Formula; Space group; Method; Bulk elastic modulus [GPa]
orthorhombic ZrPd2Si; No. 63; r2SCAN; 179
chalcopyrite ZnSnN2; I-42d; r2SCAN; 152
orthorhombic Ba3Sb2O; No. 55; r2SCAN+rVV10; 36
monoclinic Mo3HfCs2O12; No. 15; r2SCAN; 25
triclinic C14H15ClO2S; No. 2; r2SCAN+rVV10; 13
triclinic CaGa2Se4O12; No. 2; r2SCAN; 64
cubic Bi5La3O12; No. 217; r2SCAN; 56
rhombohedral ZnRhCo2Sc4; No. 166; r2SCAN; 102
monoclinic V2OF4; No. 15; r2SCAN+U; 86
monoclinic Co3Fe2; No. 12; r2SCAN; 198
rhombohedral InFe8Zr3; No. 160; r2SCAN; 132
trigonal Ga2CuRh3; No. 164; r2SCAN; 214
tetragonal ScCuOSe; No. 129; r2SCAN; 101
SrCu6Sb2; P4/mmm; r2SCAN; 68
MnNiPdPt; Pmmm; r2SCAN; 183
orthorhombic AgLa4GeN; No. 63; r2SCAN; 63